PBE predicts that BaMgHgSb2 in P3m1 has a formation energy of -0.61 eV per atom. HSE06 gives rutile lead dioxide a calculated band gap of 0.00 eV. In experiments on it, the optical gap is 1.7 eV (β). PBE gives tin monosulfide in Cmmm, no. 65 a formation energy of -0.15 eV per atom. As measured, SnS (herzenbergite, Pnma) has a formation enthalpy of -24 kcal/mol. PBE predicts that NbNa2CsSe4 in I-42m, no. 121 has a density of 3.54 g/cm³, an energy above competing phases of 3 meV/atom and a cohesive energy of 3.59 eV/atom. r2SCAN predicts that SrTeO2F4 in P21/m, no. 11 has a formation energy of -2.46 eV per atom. r2SCAN predicts that Nb2Pd2In in P4/mbm has a calculated band gap of 0.00 eV. G0W0 with the Bethe-Salpeter equation (from r²SCAN) predicts that Ga2B3P5O20 in C2, no. 5 (remark: estimated for the indirect exciton, with the direct one at 8.33 eV) has a calculated optical gap by G0W0 and the Bethe-Salpeter equation of 8.21 eV. PBEsol+DMFT at 600 K with a fixed double counting, paramagnetic predicts that Ti2RaAs2O in P4/mmm, no. 123 has a paramagnet's gap by DMFT of 0.0 eV, a mass enhancement by DMFT of 1.4, an electronic heat capacity coefficient γ by DMFT, per formula unit of 10.4 mJ/(mol K²), a largest instantaneous local moment along one axis by DMFT of 1.51 μB and a paramagnet's largest lasting local moment along one axis by DMFT of 0.3 μB.